First-principles data

| crystal | symmetry | functional | remark | ΔE<sub>f</sub> [eV/atom] |
|---|---|---|---|---|
| AgAu<sub>3</sub>O<sub>8</sub> | Amm2, orthorhombic | SevenNet-l3i5 (machine-learned potential) | doubtful: it includes the strain energy of another functional's geometry | 0.25 |
| BiSe<sub>3</sub> | P4/mmm, tetragonal | PET-OMat-S (machine-learned potential) | doubtful: it includes the strain energy of another functional's geometry | 0.27 |
| Cs<sub>4</sub>TiSe<sub>4</sub> | P-43m, cubic | PET-OMAD-S (machine-learned potential) | - | -1.21 |
| SrAl<sub>2</sub>HfO<sub>6</sub> | R32, rhombohedral | r2SCAN | - | -3.34 |